Computed values

r2SCAN-D4//ωB97X-D3(BJ) predicts that the gas-phase protolysis Mo((CH3)3CN)2(N(CH3)2)2 + CH3CH(CH3)OH → Mo(CH3CH(CH3)O)((CH3)3CN)2(N(CH3)2) + HN(CH3)2 (remark: the same calculation in ωB97M-V missed its lab check on activation energies) has an activation enthalpy at 298 K (from separated reactants, singlet path) of -2.1 kJ/mol.

PW6B95-D3(BJ)//ωB97X-D3(BJ) predicts that the gas-phase ligand exchange Ti(N(CH3)2)2Cl2 + Al(CH3)3 → Ti(N(CH3)2)(CH3)Cl2 + Al(N(CH3)2)(CH3)2 (remark: not checked against measurements; the saddle lies below the separated products) has an activation enthalpy at 298 K (from separated reactants, singlet path) of -4.0 kJ/mol.

r2SCAN-D4//ωB97X-D3(BJ) gives the protonolysis reaction BBrF2(g) + HF(g) → BF3(g) + HBr(g) (remark: the same calculation in ωB97M-V missed its lab check on activation energies) an activation enthalpy at 298 K (from separated reactants, singlet path) of 17.9 kJ/mol.

PW6B95-D3(BJ)//ωB97X-D3(BJ) predicts that the gas-phase silylation Cu(iPr-amd) + SiH2Cl2 → Cu(SiHCl2) + HiPr-amd (HiPr-amd: N,N'-diisopropylacetamidine, iPr-amd: N,N'-diisopropylacetamidinate) (remark: not checked against measurements; the saddle lies below the separated products) has an activation enthalpy at 298 K (from separated reactants, singlet path) of -31.9 kJ/mol.

CCSD(T)//ωB97X-D3(BJ) gives the gas-phase reaction between Sn(CH3)4 and CH3 yielding Sn(CH2)(CH3)3 and CH4 by abstraction (remark: the same calculation in ωB97M-V missed its lab check on activation energies; its basis overbinds saddles with such heavy atoms, so the barrier is probably too low) an activation enthalpy at 298 K (from separated reactants, doublet path) of 53.8 kJ/mol.

r2SCAN-D4//ωB97X-D3(BJ) predicts that IrH(PF3)3 + NH3 → IrH2(NH2)(PF3)3 (gas phase, oxidative addition) (remark: the same calculation in ωB97M-V missed its lab check on activation energies; a lower saddle may exist; strong spin-orbit coupling is left out) has an activation enthalpy at 298 K (from separated reactants, triplet path) of 264.2 kJ/mol.

r2SCAN-D4//ωB97X-D3(BJ) gives the gas-phase reaction between W(CH3)6 and OH yielding W(CH2)(CH3)5 and H2O by abstraction (remark: the same calculation in ωB97M-V missed its lab check on activation energies) an activation enthalpy at 298 K (from separated reactants, doublet path) of -32.7 kJ/mol.

ωB97M-V//ωB97X-D3(BJ) gives the gas-phase abstraction MoHCp(CO)3 + Cl → MoCp(CO)3 + HCl (remark: this method missed its lab check on activation energies) an activation enthalpy at 298 K (from separated reactants, doublet path) of -82.6 kJ/mol.

ωB97M-V//ωB97X-D3(BJ) gives the gas-phase oxidative addition WCp2 + HBr → WHCp2Br (remark: this method missed its lab check on activation energies; strong spin-orbit coupling is left out) an activation enthalpy at 298 K (from separated reactants, singlet path) of 24.8 kJ/mol.

CCSD(T)//ωB97X-D3(BJ) (ωB97X-V for some structures) gives the protonolysis reaction WH2(O)F2(g) + H2(g) → WH3(O)F(g) + HF(g) (remark: the same calculation in ωB97M-V missed its lab check on activation energies; its basis overbinds saddles with such heavy atoms, so the barrier is probably too low) an activation enthalpy at 298 K (from separated reactants, singlet path) of 109.3 kJ/mol.

r2SCAN-D4//ωB97X-D3(BJ) (ωB97X-V for some structures) predicts that the bimolecular gas-phase exchange MoF6 + Ga(CH3)3 → Mo(CH3)F5 + Ga(CH3)2F (remark: not checked against measurements) has an activation enthalpy at 298 K (from separated reactants, singlet path) of 17.1 kJ/mol.

PW6B95-D3(BJ)//ωB97X-D3(BJ) predicts that the gas-phase protolysis Ni(CH2CHCH2)Cp + CH3CH2OH → Ni(CH2CHCH2)(CH3CH2O) + CpH (remark: the same calculation in ωB97M-V missed its lab check on activation energies; the saddle lies below the separated products) has an activation enthalpy at 298 K (from separated reactants, singlet path) of 88.2 kJ/mol.

PW6B95-D3(BJ)//ωB97X-D3(BJ) gives the protonolysis reaction SiCl(CH3)3(g) + HI(g) → SiClI(CH3)2(g) + CH4(g) (remark: the same calculation in ωB97M-V missed its lab check on activation energies) an activation enthalpy at 298 K (from separated reactants, singlet path) of 137.4 kJ/mol.

PBE0-D3(BJ)//ωB97X-D3(BJ) gives the protonolysis reaction TiF4(g) + HBr(g) → TiBrF3(g) + HF(g) (remark: the same calculation in ωB97M-V missed its lab check on activation energies) an activation enthalpy at 298 K (from separated reactants, singlet path) of 44.0 kJ/mol.

ωB97M-V//ωB97X-D3(BJ) predicts that the gas-phase reaction Ru(cyclo[CHCHCHCHN])(EtCp) + SiF(OSiH3)3 → Ru(cyclo[CHCHCHCHN])F + Si(OSiH3)3(cyclo[C(CH2CH3)CHCHCHCH]) (second reactant: a molecular model of a fluoride; surface modeled: silica) (remark: not checked against measurements; the saddle lies below the separated products) has an activation enthalpy at 298 K (from separated reactants, singlet path) of 275.6 kJ/mol.

r2SCAN-D4//ωB97X-D3(BJ) predicts that the gas-phase protolysis IrF6 + CH3C(O)OH → Ir(CH3C(O)O)F5 + HF (remark: the same calculation in ωB97M-V missed its lab check on activation energies; strong spin-orbit coupling is left out) has an activation enthalpy at 298 K (from separated reactants, quartet path) of 155.0 kJ/mol.

r2SCAN-D4//ωB97X-D3(BJ) predicts that the gas-phase oxidative addition CuCp + CH3CH2I → Cu(C2H5)CpI (remark: the same calculation in ωB97M-V missed its lab check on activation energies; backside and radical paths weren't searched) has an activation enthalpy at 298 K (from separated reactants, singlet path) of -93.5 kJ/mol.

r2SCAN-D4//ωB97X-D3(BJ) predicts that Al(N(CH3)2)3 + H → Al(CH3NCH2)(N(CH3)2)2 + H2 (gas-phase abstraction) (remark: the same calculation in ωB97M-V missed its lab check on activation energies) has an activation enthalpy at 298 K (from separated reactants, doublet path) of -20.2 kJ/mol.

r2SCAN-D4//ωB97X-D3(BJ) predicts that the gas-phase protolysis Cu(P(CH3)3)Cp + N2H4 → Cu(P(CH3)3)(NH2NH) + CpH (remark: the same calculation in ωB97M-V missed its lab check on activation energies; the saddle lies below the separated products) has an activation enthalpy at 298 K (from separated reactants, singlet path) of 75.2 kJ/mol.

CCSD(T)//PBE0-D3(BJ) predicts that the gas-phase reaction CH3CH2N(CH3)CH3 → HN(CH3)2 + C2H4 (remark: the same calculation in ωB97M-V missed its lab check on main-group barriers) has an activation enthalpy at 298 K (one step) of 268.4 kJ/mol.

PBE0-D3(BJ)//ωB97X-D3(BJ) predicts that the gas-phase ligand exchange PtH2(CH3)Cp + SiH4 → PtH3Cp + SiH3CH3 (remark: not checked against measurements; part of the path wasn't followed, so the barrier may be higher; a far lower saddle may exist) has an activation enthalpy at 298 K (from separated reactants, singlet path) of 158.6 kJ/mol.

PBE0-D3(BJ)//ωB97X-D3(BJ) gives the protonolysis reaction SiCl2(NH2)2(g) + NH3(g) → SiCl(NH2)3(g) + HCl(g) (remark: the same calculation in ωB97M-V missed its lab check on activation energies; the saddle lies below the separated products) an activation enthalpy at 298 K (from separated reactants, singlet path) of -4.1 kJ/mol.

CCSD(T)//ωB97X-D3(BJ) gives the protonolysis reaction HfCl4(g) + CH3SH(g) → Hf(CH3S)Cl3(g) + HCl(g) (remark: the same calculation in ωB97M-V missed its lab check on activation energies; the saddle lies below the separated products; its basis overbinds saddles with such heavy atoms, so the barrier is probably too low) an activation enthalpy at 298 K (from separated reactants, singlet path) of 59.6 kJ/mol.

ωB97M-V//ωB97X-D3(BJ) gives the protonolysis reaction BBr2Cl(g) + HCl(g) → BBrCl2(g) + HBr(g) (remark: this method missed its lab check on activation energies) an activation enthalpy at 298 K (from separated reactants, singlet path) of 83.5 kJ/mol.

PBE0-D3(BJ)//ωB97X-D3(BJ) predicts that the gas-phase abstraction Si(CH3)3(N(CH3)2) + CF3 → Si(CH2)(CH3)2(N(CH3)2) + CHF3 (remark: the same calculation in ωB97M-V missed its lab check on activation energies) has an activation enthalpy at 298 K (from separated reactants, doublet path) of 21.3 kJ/mol.

CCSD(T)//ωB97X-D3(BJ) gives the gas-phase oxidative addition Rh(C2H4)Cp + HF → RhH(C2H4)CpF (remark: the same calculation in ωB97M-V missed its lab check on activation energies; its basis overbinds saddles with such heavy atoms, so the barrier is probably too low) an activation enthalpy at 298 K (from separated reactants, singlet path) of 21.9 kJ/mol.

CCSD(T)//ωB97X-D3(BJ) gives the protonolysis reaction SiH2I2(g) + CH3SH(g) → SiH2ISCH3(g) + HI(g) (remark: the same calculation in ωB97M-V missed its lab check on activation energies; part of the path wasn't followed, so the barrier may be higher; its basis overbinds saddles with such heavy atoms, so the barrier is probably too low) an activation enthalpy at 298 K (from separated reactants, singlet path) of 72.6 kJ/mol.

PW6B95-D3(BJ)//ωB97X-D3(BJ) predicts that the bimolecular gas-phase exchange NbH2F3 + AlH3 → NbH3F2 + AlH2F (remark: not checked against measurements; the saddle lies below the separated products) has an activation enthalpy at 298 K (from separated reactants, singlet path) of -108.6 kJ/mol.

CCSD(T)//ωB97X-D3(BJ) gives the bimolecular gas-phase exchange WH3F3 + SiH4 → WH4F2 + SiH3F (remark: not checked against measurements; its basis overbinds saddles with such heavy atoms, so the barrier is probably too low) an activation enthalpy at 298 K (from separated reactants, singlet path) of 34.4 kJ/mol.

PW6B95-D3(BJ)//ωB97X-D3(BJ) predicts that the gas-phase reaction between Zn(C2H5)2 and CH3 yielding Zn(C2H4)(C2H5) and CH4 by abstraction (remark: the same calculation in ωB97M-V missed its lab check on activation energies) has an activation enthalpy at 298 K (from separated reactants, doublet path) of 30.5 kJ/mol.

ωB97M-V//ωB97X-D3(BJ) gives the gas-phase conversion of Cu(acac) to Cu(SiH3)2(acac) by oxidative addition of Si2H6 (acac: acetylacetonate) (remark: this method missed its lab check on activation energies) an activation enthalpy at 298 K (from separated reactants, singlet path) of -74.5 kJ/mol.

ωB97M-V//ωB97X-D3(BJ) gives the gas-phase protolysis Sn(CH3O)Cl3 + CH3OH → Sn(CH3O)2Cl2 + HCl (remark: this method missed its lab check on activation energies; the saddle lies below the separated products) an activation enthalpy at 298 K (from separated reactants, singlet path) of 39.8 kJ/mol.